Calculated properties

- t-phase ZrO2 (space group P42/nmc) with 6.25 cation% Sc and 3.12 cation% W, relaxed lattice parameters and positions (zero stress), one Zr29Sc2WO64 SQS, no configurational averaging: r²SCAN+rVV10 (remark: not checked against measurements; the cell is held, and may deform if free) mean optical permittivity 5.11
- gaseous SiF3(iPr-amd), name: (N,N'-diisopropylacetamidinato)trifluorosilane: G0W0@ωB97X-D3(BJ)//ωB97X-D3(BJ) (remark: not checked against measurements) binding energy of occupied level 26 (counted from the highest, with levels of like energy grouped) 20.8 eV, binding energy of occupied level 27 (counted from the highest, with levels of like energy grouped) 22.6 eV, binding energy of occupied level 28 (counted from the highest, with levels of like energy grouped) 24.0 eV, binding energy of occupied level 29 (counted from the highest, with levels of like energy grouped) 24.6 eV, binding energy of occupied level 30 (counted from the highest, with levels of like energy grouped) 25.6 eV, binding energy of occupied level 31 (counted from the highest, with levels of like energy grouped) 27.6 eV